Calculated properties

At the DFT-LDA level, Sc4Te3Se (space group Cmmm) (+2.4% uniaxial strain along [100]) shows a density of states within about 0.2 eV of the Fermi level of 0.654 states/eV per atom.
At the optB86b-vdW level, Ta3Nb2W3 (space group Immm) shows a density of states within about 0.2 eV of the Fermi level of 0.892 states/eV per atom.
At the DFT-LDA level, Hf3Ta2N5 (space group C2/m) shows a density of states within about 0.2 eV of the Fermi level of 0.298 states/eV per atom.
At the HSE06 hybrid DFT level, TiRuNiSi3 (space group R3m) (on the lattice of WRuNiSi3) shows a density of states within about 0.2 eV of the Fermi level of 0.373 states/eV per atom.
According to HSEsol+SOC, NaCl-type gallium(III) arsenide has a density of states within about 0.2 eV of the Fermi level of 0.437 states/eV per atom and a mean Fermi velocity of 10.30 10⁵ m/s.
At the DFT (PBEsol) level, KOsO3 (space group Pm-3m) shows a density of states within about 0.2 eV of the Fermi level of 0.570 states/eV per atom, a shear modulus (Hill average) of 113.1 GPa, a Young's modulus (Hill average) of 289.0 GPa, an elastic constant C11 of 416.0 GPa, an elastic constant C12 of 117.6 GPa and an elastic constant C44 of 93.82 GPa.
According to DFT (PBEsol), NbAl6 (space group C2/m) (-1.6% uniaxial strain along [001]) has a density of states within about 0.2 eV of the Fermi level of 0.496 states/eV per atom, an energy relative to the unstrained cell of 2.285 meV/atom and a uniaxial stress, positive in tension of -2.626 GPa.
According to r2SCAN+D3(BJ), Nb2CS2 (space group R-3m) (+0.8% uniaxial strain along [11-20]) has a density of states within about 0.2 eV of the Fermi level of 0.312 states/eV per atom, an energy relative to the unstrained cell of 0.786 meV/atom and a uniaxial stress, positive in tension of 2.037 GPa.
At the r2SCAN meta-GGA level, LuGa2Al2 (space group I4/mmm) shows a density of states within about 0.2 eV of the Fermi level of 0.375 states/eV per atom.
At the HSE03 level, U2W (space group I4/mmm) shows a density of states within about 0.2 eV of the Fermi level of 1.641 states/eV per atom and a mean Fermi velocity of 2.900 10⁵ m/s.
According to r2SCAN meta-GGA, Ba2CoZnSe6 (space group Fm-3m) (remark: doubtful) has a density of states within about 0.2 eV of the Fermi level of 1.123 states/eV per atom.
At the WC+SOC level, Ti2S (space group P63/mmc) (on the lattice of Ti2Se) shows a density of states within about 0.2 eV of the Fermi level of 0.853 states/eV per atom.
According to r2SCAN meta-GGA, PuRh2Si2 (space group I4/mmm) (+1% biaxial strain in the (100) plane) (remark: not the ground state) has a density of states within about 0.2 eV of the Fermi level of 0.721 states/eV per atom, a spin polarisation near the Fermi level of 46.59 %, a largest spin moment on one atom of 5.110 μB, an energy relative to the unstrained cell of -1.153 meV/atom and a mean in-plane stress, positive in tension of 1.693 GPa.
According to r2SCAN meta-GGA, CoCuAl (space group Imma) has a density of states within about 0.2 eV of the Fermi level of 0.436 states/eV per atom, a spin polarisation near the Fermi level of 8.57 % and a largest spin moment on one atom of 1.365 μB.
At the DFT (PBEsol) level, Ta4VW (space group C2/m) (+0.75% shear strain between [010] and [001]) shows a density of states within about 0.2 eV of the Fermi level of 1.208 states/eV per atom, an energy relative to the unstrained cell of 0.172 meV/atom and a shear stress of 0.447 GPa.
At the MS0 level, FeIn4 (space group Im-3m) shows a density of states within about 0.2 eV of the Fermi level of 0.481 states/eV per atom.